Computed values

According to PBEsol, hcp Ru (P6₃/mmc, no. 194) (+3% [0001] uniaxial strain, lateral dimensions fixed) (remark: without LO-TO splitting) has a highest Γ-point phonon frequency of 218 cm⁻¹.
At the LAK level, Hg₂Cd₂Se₃Te (Pm, no. 6) (remark: doubtful: so small a gap may close between the k-points) shows a computed band gap of 0.02 eV.
At the HSE06 level, Ta₂CrTiMn₂ (C2/m, no. 12) (in the Ta₂CrMn₂Co lattice) shows a N(E) within ~0.2 eV of E_F of 0.525 states/eV per atom.
According to PBEsol, LiAgB₂Se₄ (I4̄, no. 82) has an incompressibility of 71 GPa.
According to HSE06, InGa₂P₂As (P1, no. 1) has a highest phonon frequency at q = 0 for the cell used in the calculation of 365.8 cm⁻¹ and an excess enthalpy over a mechanical mixture of C222 Ga₃P₂As and C222 In₃P₂As of 15.93 meV per atom.
At the HISS level, B2 CoAl (remark: without LO-TO splitting) shows a highest Γ-point phonon frequency of 353 cm⁻¹.
At the r2SCAN level, La₂Se₃ (R3̄c, no. 167) (remark: without LO-TO splitting) shows a highest Γ-point phonon frequency of 179 cm⁻¹.
At the r2SCAN level, RbTaF₆ (Fm3̄m, no. 225) shows a cell parameter a of 9.438 angstrom, a crystallographic density D_x of 3.005 g/cc, a nearest-neighbor distance averaged over all atoms of 2.020 angstrom, a shortest Ta nearest-neighbour distance of 1.907 angstrom and a maximum distance from Ta to its first-shell neighbors of 1.907 angstrom.